{"compound": "Ca₃GeO(121) surface", "space_group": "Pnma", "method": "r2SCAN meta-GGA", "surface energy [J m⁻²]": 0.8}
{"compound": "Ba₂ZnSe₃(110) surface", "space_group": "Pnma", "method": "r²SCAN+rVV10", "surface energy [J m⁻²]": 0.6}
{"compound": "Sc₃SiTe₂(131) surface", "space_group": "C2/m", "method": "r²SCAN+rVV10", "surface energy [J m⁻²]": 0.7}
{"compound": "SrP3", "space_group": "C2/m", "system": "(110) surface", "method": "r2SCAN meta-GGA", "surface energy [J m⁻²]": 0.8}
{"compound": "Ag2NiF6", "space_group": "P42/mnm", "system": "(101) surface", "method": "r2SCAN meta-GGA", "surface energy [J m⁻²]": 0.5}
{"compound": "Ag₃InGa₂Se₆(103) surface", "space_group": "I-4", "method": "r²SCAN+rVV10", "surface energy [J m⁻²]": 0.5}
{"compound": "B3 aluminum arsenide(110) surface", "method": "GGA-PBEsol", "surface energy [J m⁻²]": 0.8}
{"compound": "KLiZnS2", "space_group": "I-4m2", "system": "(103) surface", "method": "r²SCAN+rVV10", "surface energy [J m⁻²]": 0.5}
{"compound": "Mn₆Fe₇(0001) surface", "space_group": "R-3m", "method": "r2SCAN meta-GGA", "surface energy [J m⁻²]": 2.1}
{"compound": "La₃SnO(111) surface", "space_group": "Pm-3m", "method": "r²SCAN+rVV10", "surface energy [J m⁻²]": 1.1}
{"compound": "YNb₂Al₄(001) surface", "space_group": "I4/mmm", "method": "r2SCAN meta-GGA", "surface energy [J m⁻²]": 1.9}
{"compound": "Ti₁₀O₁₃(205) surface", "space_group": "C2/m", "method": "r2SCAN meta-GGA", "surface energy [J m⁻²]": 1.1}